compound; symmetry; case; functional; result
LiCa; #221; -; GW (G0W0 from PBEsol); "density of states within about 0.2 eV of the Fermi energy 0.779 states/eV per atom; ⟨vF⟩ 6.537 10⁵ m/s"
W3NbTa; #107; -; SevenNet-l3i5 (machine-learned potential); bulk modulus 264 GPa
tetradymite-type Bi2Se2Te; -; +2.4% shear strain between [1-100] and [11-20]; HSE06+D3(BJ); min. optical phonon freq. at Γ (imag. as negative) 45.19 cm-1
Al2GaInN4; #111; -1% biaxial strain in the (001) plane; PET-OMat-S (machine-learned potential); "ΔE vs. the undeformed cell 1.890 meV per atom; average in-plane stress (tensile positive) -2.533 GPa"